DFT results

Within MS-PBEl, a (11-20)-oriented Cs1 Rh1 Se2 surface (R3m) (7.8 Å slab) is found to have an electron affinity of 2.30 eV.

Within HSE, Ag3 Na9 O16 Sb4 (P2) is found to have a formation energy of -1.40 eV per atom.

Within r2SCAN+rVV10, a 2D form of stannous telluride (SnTe) (Pnma) (2-layer) is found to have a mean distance to the nearest neighbour of 2.950 Å, a height between the outermost atoms of 9.512 Å and a mean spacing of the layers of 6.371 Å.

Within DFT-LDA, Y incorporated on the La sublattice in Al1 La1 Zn1 (P4/nmm) (25% Y doping) is found to have a density of states within about 0.4 eV of the Fermi level of 0.831 states/eV per atom.

Within r²SCAN, Sr substituting for La in La2ScPd4Sb3 (C222) (1 in 6) is found to have a substitution energy of 0.56 eV.

Within DFT-LDA, a (100)-oriented Al1 Co2 Ti1 surface (Imm2) (9.2 Å slab) (remark: doubtful: a missing or small moment may come from starting with too little spin, or none) is found to have a density of states within about 0.2 eV of the Fermi level of 0.977 states/eV per atom.

Within Hartree-Fock, Al2 O1 S5 Si2 (Cm) is found to have a volume of 18.2 Å³ per atom.

a (001)-oriented Rh2 Zn1 surface (I4/mmm) (21.9 Å slab) was studied in r2SCAN+rVV10, where its work function equals 5.19 eV.

A (11-20) film of Ba2Pt (about 9 Å thick) was studied in GGA-PBEsol, where its work function equals 2.35 eV.

a (010)-oriented S1 Sn2 Te1 surface (Pmc2_1) (4.6 Å slab) was studied in HSE (remark: doubtful: the cells may differ in a second way, such as a distortion that only some of them made, so their differences needn't come from the stated change), where its surface energy equals 0.12 J/m².

Within r²SCAN, Al2 Ti3 Zn1 (P4/mmm) is found to have a volume of 15.7 Å³ per atom.

Pd substituting for Au (12-fold site) in Au4AgCu2 (Pbam) (1 in 16) was studied in HSEsol, where its density of states within about 0.4 eV of the Fermi level equals 0.254 states/eV per atom.

A neutral Ta vacancy (next to 6 Mo and 8 Ta) in Ta3Mo2 (R-3m) (35-atom cell) was studied in r²SCAN (remark: doubtful: the result may have an error that comes from the set-up or the analysis), where its mean outward shift of the defect site's first shell of neighbours equals -0.015 Å.

H12 Li1 Na3 O24 Si8 (P1) was studied in r2SCAN+D3(BJ), where its electron effective mass equals 0.50 electron masses.

Within r²SCAN, a (11-20)-oriented Ag1 La3 Pd2 surface (R-3c) (7.7 Å slab) (remark: doubtful: the cells may differ in a second way, such as a distortion that only some of them made, so their differences needn't come from the stated change) is found to have a distance between the film's outermost nuclei of 5.709 Å.

The (11-20) surface of SrCaNI (R-3m) (5.8 Å film) was studied in HISS (remark: doubtful: it includes the strain energy of another functional's geometry), where its surface energy equals 0.66 J/m².

Within GGA-PBEsol, a neutral Sc-on-Zr antisite in ScZrSi (P4/nmm) (24-atom cell) is found to have a density of states within about 0.4 eV of the Fermi level of 0.808 states/eV per atom.

Se incorporated on the As sublattice (next to 3 Al and 1 Ga) in Al4 As4 Ga1 P1 (Cm) (1/20 substitution) was studied in HSE, where its theoretical widest gap near the Fermi level equals 2.054 eV and its theoretical gap between filled and empty levels equals 0.000 eV.

a (100)-oriented Fe1 Ge2 Ru1 Sr1 surface (I-4m2) (8.2 Å slab) was studied in HSE, where its work function equals 3.88 eV.

Al1 Au2 In1 Ti2 (Amm2) was studied in r2SCAN+D3(BJ)+SOC, where its volume equals 17.0 Å³ per atom.

Within PBEsol+U, Ti incorporated on the Ba sublattice in barium nickel trioxide (BaNiO3) (P6_3mc) (1/6 substitution) is found to have a net spin moment of the cell of 2 μB.

a (100)-oriented Cu4 Pt5 surface (I4/mmm) (16.1 Å slab) was studied in r²SCAN, where its work function equals 4.88 eV.

The (100) surface plane of nickel bismuthide (NiBi) (Cmcm) (7.4 Å slab) was studied in HSE, where its work function equals 4.17 eV.

a (10-10)-oriented Co1 Cu4 Pt1 surface (P-3m1) (6.7 Å slab) was studied in HSE12s, where its theoretical band gap equals 0.00 eV.

a (10-11)-oriented hexagonal yttrium disilicide surface (13.1 Å slab) was studied in r²SCAN, where its surface energy equals 0.64 J/m².

The neutral In vacancy (site 4 of 4) in Al4 As5 In4 P3 (Cm) (32-atom host supercell) was studied in GGA-PBEsol (remark: doubtful: the moment doesn't fit the electron count, so bands are partly filled on this k-mesh), where its net spin moment of the cell equals 1.145 μB and its largest spin moment on one atom equals 0.229 μB.

A 2D form of Pt1 S6 Sn2 (R-3) (1 monolayer) was studied in sX-LDA, where its theoretical band gap equals 2.62 eV.

Within HSE, K2YScTe8 (P422) is found to have a bulk modulus of 30 GPa.

Ca1 Cl2 I2 Rb2 (I4/mmm) was studied in HSE, where its lattice constant a equals 5.406 Å, its lattice constant c equals 18.81 Å, its density equals 3.236 g/cm³, its mean distance to the nearest neighbour equals 3.109 Å and its shortest distance between two atoms equals 2.703 Å.

a (001)-oriented Co1 Ni1 Si1 surface (Pnma) (14.0 Å slab) was studied in HSE (remark: doubtful: it includes the strain energy of another functional's geometry), where its surface energy equals 2.24 J/m².

C substituting for N (5-fold site) in Ca2NbN3 (Cmc21) (8.33% C) was studied in HSE, where its lattice constant a equals 11.36 Å, its lattice constant b equals 6.702 Å, its lattice constant c equals 5.176 Å, its mean distance from the doped site to its nearest neighbour equals 2.020 Å and its change in volume per atom equals 1.771 %.

Within sX-LDA, MnN (I4/mmm) is found to have a largest spin moment on one atom of 4.173 μB. Measurements on MnN (θ, tetragonally distorted rocksalt, I4/mmm) find an ordered moment of 3.3 μB (for Mn, 298 K, neutron powder diffraction).